crystal; space group; functional; cell volume per atom [Å^3/atom]
HfTi2N; Cmmm; PET-OMat-S (machine-learned potential); 14.9